First-principles data

Task: estimate the r2SCAN meta-GGA result for an O atom (bonded to 1 In, 1 Ga and 1 Zn; 3.10 Å from the defect) at an O vacancy (charge +2; the missing O was bonded to 2 In and 1 Zn; nearest metals In at 1.9 Å, In at 2.3 Å, Zn at 2.4 Å, Ga at 3.4 Å and Ga at 3.5 Å) in InGaZnO4 in the amorphous state (remark: not checked against measurements; a learned potential made the glass; includes a lasting rearrangement of the glass; without the cell's charged background, about 0.2 eV higher per unit of positive charge; with the core hole its sign may differ).
Answer: O 1s binding energy shift without final-state effects, relative to the O average in the defect-free film -0.17 eV and O 1s binding energy shift without final-state effects, relative to the same atom in the absence of the defect 0.33 eV